Relaxed structures from a DFT study of interstitial Li at the 90° Shockley partial in Si (Fd-3m)

They can include metastable forms and reference structures, such as a clean host or a free molecule. Learned potentials proposed many of the starting structures, and made any amorphous part.

The defect in the dipole's cell (LiSi576, charge +1), relaxed in r2SCAN:
577
Lattice="18.8602 -18.9094 0.0129 21.0645 18.9094 -0.0214 0 0 15.3992" pbc="T T T"
Si 19.643 -16.15 0.022
Si 21.831 -15.349 0.022
Si 15.073 -12.996 0.018
Si 21.74 -12.992 0.017
Si 17.295 -12.203 0.02
Si 23.926 -12.163 0.015
Si 10.549 -9.865 0.021
Si 17.262 -9.839 0.016
Si 23.901 -9.821 0.01
Si 19.488 -9.055 0.014
Si 19.517 -6.695 0.014
Si 26.126 -6.702 0
Si 28.348 -5.956 0.017
Si 8.26 -5.885 0.015
Si 15.071 -5.898 0.009
Si 21.745 -5.907 0.01
Si 28.405 -3.609 0.038
Si 8.186 -3.512 0.003
Si 15.168 -3.532 0.008
Si 21.843 -3.549 0.01
Si 3.682 -2.758 0.023
Si 17.442 -2.758 0.007
Si 24.077 -2.764 0.002
Si 17.736 -0.409 0.015
Si 1.085 0.397 0.033
Si 19.973 0.398 -0.005
Si 20.256 2.748 0.006
Si 34.022 2.708 0.016
Si 7.341 2.788 0.005
Si 13.745 2.891 0.02
Si 29.332 3.431 0.047
Si 22.505 3.547 0.005
Si 36.231 3.55 0.007
Si 15.954 3.602 0.009
Si 29.361 5.831 0.023
Si 16.016 5.937 0.011
Si 22.615 5.905 0.004
Si 31.61 6.642 0.003
Si 18.226 6.708 0.003
Si 24.859 6.682 0.007
Si 24.892 9.048 0.005
Si 11.646 9.058 -0.009
Si 18.25 9.054 0.005
Si 13.852 9.819 0.026
Si 20.456 9.848 -0.001
Si 27.128 9.828 0.017
Si 20.425 12.204 -0.002
Si 27.104 12.204 0.005
Si 16.028 12.932 -0.01
Si 22.633 12.995 -0.003
Si 22.539 15.353 -0.005
Si 18.113 16.132 -0.009
Si 3.35 -0.399 0.085
Si 7.63 0.425 0.076
Si 13.834 12.152 0.058
Si 30.664 -2.902 0.172
Si 13.349 0.61 0.266
Si 31.253 -0.626 0.708
Si 11.135 0.614 1.259
Si 33.43 -0.613 1.693
Si 11.721 -3.426 1.81
Si 10.579 2.865 1.763
Si 16.328 -16.145 1.946
Si 18.529 -15.344 1.948
Si 18.425 -12.988 1.943
Si 25.026 -12.962 1.926
Si 13.899 -12.256 1.942
Si 20.633 -12.199 1.94
Si 13.894 -9.864 1.934
Si 20.599 -9.843 1.936
Si 27.189 -9.823 1.909
Si 16.134 -9.064 1.943
Si 29.407 -9.101 1.926
Si 9.432 -9.042 1.947
Si 22.808 -9.045 1.936
Si 29.408 -6.78 1.938
Si 16.167 -6.688 1.945
Si 22.834 -6.695 1.933
Si 9.436 -6.637 1.935
Si 18.414 -5.91 1.94
Si 25.051 -5.915 1.927
Si 11.688 -5.825 1.873
Si 25.138 -3.563 1.925
Si 18.516 -3.546 1.943
Si 33.775 -2.914 1.94
Si 20.767 -2.754 1.933
Si 14.058 -2.703 1.912
Si 21.036 -0.402 1.915
Si 27.578 -0.416 1.897
Si 23.303 0.396 1.869
Si 37.714 0.404 1.918
Si 23.615 2.744 1.918
Si 4.077 2.759 1.937
Si 16.966 2.753 1.939
Si 32.739 3.383 1.933
Si 19.192 3.546 1.934
Si 25.907 3.497 1.917
Si 6.229 3.605 1.909
Si 12.713 3.726 1.925
Si 32.722 5.8 1.924
Si 19.297 5.901 1.93
Si 25.987 5.873 1.921
Si 12.736 6.034 1.933
Si 14.951 6.735 1.936
Si 21.52 6.699 1.928
Si 8.344 6.764 1.865
Si 28.268 9.029 1.94
Si 14.956 9.062 1.947
Si 21.555 9.058 1.927
Si 17.155 9.843 1.93
Si 23.78 9.847 1.927
Si 17.123 12.186 1.93
Si 23.757 12.212 1.926
Si 19.313 12.987 1.924
Si 25.98 13.008 1.93
Si 19.217 15.337 1.918
Si 21.401 16.143 1.918
Si 21.084 18.502 1.929
Si 31.604 -6.024 2.026
Si 4.835 -3.536 1.952
Si 27.358 -2.789 1.957
Si 7.059 -2.708 1.961
Si 14.529 -0.375 2.013
Si 4.481 0.413 2.005
Si 16.746 0.399 1.963
Si 30.389 2.64 2.026
Si 28.25 6.629 1.962
Si 31.602 -3.7 2.129
Si 6.793 -0.341 2.111
Si 29.821 0.325 2.315
Si 11.234 -0.344 3.466
Si 34.279 0.348 3.713
Si 9.469 3.68 3.699
Si 26.09 -9.074 3.84
Si 12.793 -6.633 3.829
Si 24.077 -2.762 3.848
Si 10.66 -2.651 3.758
Si 24.287 -0.407 3.821
Si 36.584 -0.418 3.795
Si 26.499 0.389 3.794
Si 33.992 2.711 3.835
Si 13.686 2.78 3.831
Si 22.52 3.543 3.845
Si 36.216 3.535 3.84
Si 22.627 5.906 3.847
Si 9.451 6.004 3.767
Si 24.874 6.686 3.844
Si 24.91 9.062 3.847
Si 22.622 12.985 3.849
Si 22.521 15.341 3.844
Si 18.12 16.144 3.845
Si 19.649 -16.147 3.873
Si 21.835 -15.343 3.873
Si 15.068 -13.009 3.863
Si 21.736 -12.993 3.866
Si 17.292 -12.213 3.865
Si 23.928 -12.197 3.86
Si 10.548 -9.871 3.867
Si 23.891 -9.854 3.857
Si 17.264 -9.849 3.863
Si 19.49 -9.062 3.861
Si 12.777 -9.033 3.851
Si 19.522 -6.703 3.859
Si 26.093 -6.747 3.851
Si 28.307 -6.043 3.853
Si 15.055 -5.872 3.868
Si 21.747 -5.908 3.857
Si 8.324 -5.805 3.869
Si 28.334 -3.736 3.866
Si 21.849 -3.553 3.851
Si 34.834 -3.621 3.895
Si 15.127 -3.495 3.873
Si 8.312 -3.39 3.858
Si 3.657 -2.767 3.868
Si 17.421 -2.745 3.869
Si 3.336 -0.407 3.874
Si 17.72 -0.395 3.924
Si 1.105 0.404 3.85
Si 13.43 0.423 3.904
Si 19.991 0.397 3.874
Si 20.27 2.748 3.855
Si 26.986 2.712 3.876
Si 7.296 2.89 3.86
Si 15.902 3.552 3.859
Si 29.358 5.819 3.915
Si 15.993 5.903 3.861
Si 31.61 6.633 3.857
Si 18.208 6.687 3.853
Si 11.643 6.769 3.854
Si 18.239 9.036 3.852
Si 11.64 9.089 3.86
Si 13.859 9.809 3.88
Si 20.445 9.838 3.852
Si 27.151 9.859 3.857
Si 13.849 12.13 3.917
Si 20.416 12.194 3.85
Si 27.148 12.252 3.85
Si 16.027 12.947 3.866
Si 30.466 -2.875 4.04
Si 29.328 3.418 3.978
Si 7.704 0.6 4.128
Si 29.906 -0.625 4.533
Si 9.908 0.604 5.128
Si 27.694 -0.62 5.518
Si 10.446 2.848 5.631
Si 11.71 -3.436 5.743
Si 33.416 -0.437 5.727
Si 37.706 0.398 5.715
Si 8.357 6.744 5.717
Si 21.109 18.509 5.749
Si 16.303 -16.154 5.791
Si 18.511 -15.356 5.796
Si 18.415 -12.998 5.794
Si 25.024 -12.947 5.799
Si 13.943 -12.206 5.787
Si 20.624 -12.209 5.792
Si 20.588 -9.854 5.789
Si 13.916 -9.831 5.775
Si 27.195 -9.832 5.761
Si 22.796 -9.063 5.782
Si 29.4 -9.068 5.794
Si 9.431 -9.049 5.793
Si 16.152 -9.049 5.785
Si 16.182 -6.682 5.782
Si 22.816 -6.717 5.783
Si 29.398 -6.746 5.802
Si 9.435 -6.647 5.79
Si 31.603 -6.008 5.846
Si 18.427 -5.907 5.783
Si 25.027 -5.948 5.776
Si 11.682 -5.834 5.768
Si 4.82 -3.553 5.783
Si 25.087 -3.613 5.778
Si 18.533 -3.549 5.781
Si 27.296 -2.901 5.769
Si 20.783 -2.753 5.779
Si 33.709 -2.798 5.789
Si 7.029 -2.711 5.775
Si 14.018 -2.698 5.822
Si 21.062 -0.403 5.789
Si 4.319 0.406 5.826
Si 16.586 0.405 5.847
Si 23.3 0.405 5.771
Si 16.954 2.747 5.786
Si 4.08 2.771 5.786
Si 23.598 2.755 5.779
Si 19.188 3.539 5.777
Si 25.871 3.533 5.781
Si 32.861 3.511 5.791
Si 6.237 3.627 5.804
Si 12.659 3.581 5.757
Si 12.704 5.926 5.764
Si 19.295 5.897 5.777
Si 25.972 5.898 5.779
Si 32.786 5.883 5.779
Si 14.916 6.692 5.787
Si 21.522 6.689 5.773
Si 28.23 6.662 5.81
Si 14.939 9.031 5.802
Si 21.556 9.049 5.774
Si 28.26 9.049 5.789
Si 17.146 9.812 5.778
Si 23.78 9.835 5.773
Si 17.126 12.153 5.777
Si 23.752 12.2 5.77
Si 19.309 12.986 5.774
Si 25.973 12.993 5.773
Si 19.222 15.343 5.772
Si 21.409 16.147 5.771
Si 31.586 -3.686 5.908
Si 6.527 -0.376 5.888
Si 14.264 -0.336 5.95
Si 30.638 2.679 5.889
Si 31.231 0.372 6.175
Si 9.814 -0.376 7.313
Si 26.773 0.337 7.527
Si 10.41 -2.683 7.601
Si 24.45 -0.412 7.636
Si 34.519 0.372 7.61
Si 9.465 3.672 7.59
Si 9.442 5.995 7.644
Si 19.643 -16.15 7.722
Si 21.831 -15.349 7.722
Si 15.073 -12.995 7.718
Si 21.74 -12.992 7.717
Si 17.295 -12.202 7.72
Si 23.924 -12.164 7.715
Si 10.55 -9.864 7.72
Si 17.263 -9.838 7.716
Si 23.899 -9.823 7.71
Si 12.786 -9.053 7.702
Si 19.489 -9.054 7.714
Si 26.107 -9.042 7.686
Si 12.816 -6.668 7.679
Si 19.52 -6.694 7.713
Si 26.128 -6.703 7.7
Si 8.261 -5.885 7.714
Si 15.072 -5.898 7.709
Si 21.748 -5.904 7.709
Si 28.34 -5.935 7.721
Si 28.386 -3.59 7.73
Si 34.812 -3.637 7.689
Si 8.187 -3.512 7.702
Si 15.169 -3.532 7.707
Si 21.852 -3.545 7.709
Si 3.683 -2.758 7.723
Si 17.443 -2.758 7.706
Si 24.086 -2.754 7.699
Si 17.736 -0.409 7.713
Si 36.728 -0.412 7.668
Si 1.085 0.397 7.736
Si 19.973 0.398 7.691
Si 20.258 2.747 7.705
Si 27.025 2.697 7.663
Si 34.019 2.707 7.717
Si 7.341 2.788 7.705
Si 13.744 2.892 7.719
Si 29.333 3.434 7.744
Si 22.507 3.546 7.703
Si 15.954 3.602 7.708
Si 36.228 3.55 7.708
Si 29.364 5.831 7.722
Si 16.016 5.937 7.71
Si 22.616 5.904 7.703
Si 31.611 6.645 7.702
Si 11.646 6.737 7.684
Si 18.226 6.708 7.703
Si 24.86 6.683 7.704
Si 24.893 9.048 7.703
Si 11.644 9.06 7.691
Si 18.25 9.054 7.705
Si 13.849 9.822 7.726
Si 20.457 9.848 7.699
Si 27.129 9.827 7.716
Si 20.425 12.204 7.698
Si 27.105 12.203 7.704
Si 16.022 12.938 7.69
Si 22.633 12.995 7.697
Si 22.541 15.353 7.696
Si 18.108 16.134 7.693
Si 3.351 -0.399 7.786
Si 7.631 0.425 7.775
Si 13.829 12.155 7.76
Si 30.598 -2.856 7.862
Si 13.348 0.61 7.966
Si 31.137 -0.613 8.364
Si 11.135 0.614 8.958
Si 33.34 -0.607 9.367
Si 11.721 -3.426 9.51
Si 10.579 2.865 9.463
Si 16.326 -16.146 9.645
Si 18.527 -15.345 9.647
Si 18.424 -12.989 9.642
Si 25.025 -12.962 9.625
Si 13.899 -12.255 9.642
Si 20.632 -12.2 9.64
Si 13.894 -9.863 9.634
Si 20.598 -9.844 9.636
Si 27.188 -9.824 9.607
Si 16.134 -9.064 9.643
Si 29.405 -9.099 9.626
Si 9.432 -9.041 9.646
Si 22.807 -9.045 9.636
Si 29.402 -6.779 9.631
Si 16.167 -6.688 9.645
Si 22.834 -6.695 9.633
Si 9.436 -6.637 9.634
Si 18.414 -5.909 9.639
Si 25.049 -5.913 9.625
Si 11.688 -5.825 9.573
Si 25.139 -3.561 9.625
Si 18.518 -3.546 9.642
Si 33.75 -2.897 9.631
Si 20.769 -2.754 9.63
Si 14.058 -2.703 9.611
Si 21.036 -0.402 9.609
Si 27.614 -0.431 9.566
Si 23.303 0.393 9.552
Si 37.709 0.403 9.619
Si 23.617 2.742 9.616
Si 4.077 2.759 9.637
Si 16.967 2.753 9.638
Si 32.737 3.387 9.633
Si 19.192 3.546 9.632
Si 25.909 3.5 9.606
Si 6.229 3.605 9.608
Si 12.713 3.726 9.624
Si 32.722 5.802 9.623
Si 19.297 5.9 9.629
Si 25.987 5.875 9.618
Si 12.736 6.034 9.632
Si 14.951 6.734 9.635
Si 21.52 6.698 9.627
Si 8.343 6.763 9.564
Si 28.268 9.03 9.64
Si 14.956 9.061 9.644
Si 21.556 9.058 9.627
Si 17.154 9.844 9.629
Si 23.78 9.847 9.626
Si 17.122 12.187 9.626
Si 23.757 12.211 9.625
Si 19.312 12.987 9.623
Si 25.981 13.007 9.629
Si 19.216 15.338 9.616
Si 21.4 16.143 9.618
Si 21.082 18.501 9.63
Si 31.594 -6.014 9.723
Si 4.836 -3.536 9.652
Si 27.354 -2.788 9.655
Si 7.06 -2.708 9.66
Si 14.529 -0.375 9.711
Si 4.482 0.413 9.704
Si 16.746 0.399 9.661
Si 30.387 2.651 9.73
Si 28.251 6.63 9.66
Si 31.577 -3.688 9.793
Si 6.794 -0.342 9.811
Si 29.805 0.347 10.02
Si 11.234 -0.344 11.166
Si 34.25 0.336 11.383
Si 26.466 0.41 11.408
Si 9.47 3.679 11.398
Si 26.09 -9.075 11.539
Si 26.092 -6.747 11.548
Si 12.793 -6.633 11.529
Si 24.076 -2.763 11.546
Si 10.66 -2.651 11.458
Si 24.268 -0.406 11.513
Si 36.567 -0.419 11.489
Si 1.106 0.404 11.548
Si 33.988 2.703 11.531
Si 13.686 2.78 11.53
Si 22.519 3.543 11.541
Si 36.212 3.531 11.539
Si 22.627 5.906 11.546
Si 9.451 6.004 11.466
Si 24.873 6.687 11.541
Si 18.239 9.036 11.55
Si 24.91 9.062 11.546
Si 20.416 12.193 11.548
Si 22.622 12.985 11.548
Si 22.522 15.341 11.543
Si 18.115 16.145 11.539
Si 19.649 -16.147 11.572
Si 21.835 -15.344 11.573
Si 15.065 -13.012 11.562
Si 21.735 -12.993 11.565
Si 17.29 -12.215 11.565
Si 23.928 -12.197 11.56
Si 10.548 -9.87 11.567
Si 17.263 -9.851 11.562
Si 23.89 -9.854 11.556
Si 19.489 -9.063 11.561
Si 12.777 -9.032 11.551
Si 19.52 -6.703 11.559
Si 28.307 -6.045 11.551
Si 15.055 -5.872 11.567
Si 21.745 -5.908 11.556
Si 8.324 -5.805 11.568
Si 28.332 -3.737 11.56
Si 21.848 -3.553 11.552
Si 34.827 -3.617 11.576
Si 15.127 -3.495 11.573
Si 8.312 -3.39 11.558
Si 3.657 -2.768 11.567
Si 17.421 -2.745 11.568
Si 3.337 -0.407 11.573
Si 17.719 -0.395 11.622
Si 13.431 0.423 11.604
Si 19.989 0.397 11.569
Si 20.269 2.748 11.554
Si 26.983 2.721 11.57
Si 7.296 2.89 11.56
Si 15.902 3.551 11.558
Si 29.357 5.825 11.617
Si 15.993 5.903 11.56
Si 31.609 6.635 11.557
Si 18.208 6.686 11.552
Si 11.643 6.768 11.553
Si 11.64 9.087 11.557
Si 13.859 9.808 11.576
Si 20.446 9.837 11.551
Si 27.15 9.859 11.557
Si 13.848 12.129 11.605
Si 27.148 12.252 11.55
Si 16.024 12.95 11.561
Si 30.462 -2.869 11.73
Si 29.326 3.425 11.678
Si 7.705 0.6 11.828
Si 29.888 -0.618 12.238
Si 9.908 0.604 12.828
Si 27.599 -0.611 13.139
Si 10.447 2.848 13.331
Si 11.711 -3.436 13.443
Si 33.42 -0.448 13.418
Si 37.704 0.396 13.403
Si 8.358 6.743 13.416
Si 21.108 18.509 13.444
Si 16.303 -16.155 13.488
Si 18.511 -15.357 13.495
Si 18.414 -12.999 13.493
Si 25.024 -12.948 13.498
Si 13.942 -12.208 13.487
Si 20.624 -12.21 13.491
Si 20.587 -9.855 13.489
Si 13.915 -9.832 13.474
Si 27.195 -9.833 13.459
Si 16.151 -9.05 13.485
Si 22.796 -9.064 13.481
Si 29.401 -9.074 13.493
Si 9.43 -9.048 13.493
Si 29.404 -6.752 13.492
Si 16.18 -6.683 13.481
Si 22.814 -6.719 13.482
Si 9.435 -6.647 13.49
Si 25.025 -5.952 13.474
Si 31.61 -6.019 13.539
Si 18.425 -5.908 13.483
Si 11.682 -5.833 13.467
Si 4.82 -3.553 13.483
Si 25.081 -3.618 13.482
Si 18.53 -3.55 13.48
Si 27.293 -2.908 13.466
Si 20.78 -2.754 13.478
Si 33.718 -2.808 13.483
Si 7.029 -2.711 13.474
Si 14.018 -2.698 13.521
Si 21.053 -0.403 13.487
Si 4.319 0.406 13.525
Si 16.587 0.405 13.546
Si 23.287 0.409 13.463
Si 16.954 2.747 13.486
Si 4.08 2.77 13.486
Si 23.593 2.758 13.478
Si 19.188 3.539 13.476
Si 25.865 3.537 13.475
Si 32.862 3.508 13.488
Si 6.237 3.627 13.504
Si 12.659 3.58 13.457
Si 12.704 5.925 13.464
Si 19.295 5.897 13.476
Si 25.97 5.902 13.478
Si 32.784 5.882 13.477
Si 14.916 6.691 13.485
Si 21.521 6.689 13.472
Si 28.228 6.665 13.511
Si 14.939 9.031 13.499
Si 21.555 9.049 13.473
Si 28.259 9.051 13.49
Si 17.146 9.812 13.476
Si 23.78 9.835 13.473
Si 17.126 12.153 13.471
Si 23.752 12.199 13.47
Si 19.309 12.985 13.472
Si 25.973 12.992 13.473
Si 19.221 15.342 13.466
Si 21.407 16.146 13.468
Si 31.596 -3.698 13.581
Si 6.527 -0.376 13.587
Si 14.265 -0.336 13.649
Si 30.636 2.68 13.591
Si 31.239 0.371 13.885
Si 9.814 -0.376 15.013
Li 28.999 -0.95 15.159
Si 26.704 0.359 15.226
Si 10.409 -2.683 15.3
Si 24.408 -0.42 15.338
Si 34.534 0.375 15.294
Si 9.466 3.672 15.29
Si 9.443 5.995 15.343
Si 12.786 -9.054 15.401
Si 26.11 -9.043 15.386
Si 12.815 -6.669 15.379
Si 34.82 -3.644 15.385
Si 36.74 -0.413 15.361
Si 27.017 2.71 15.363
Si 11.647 6.735 15.384
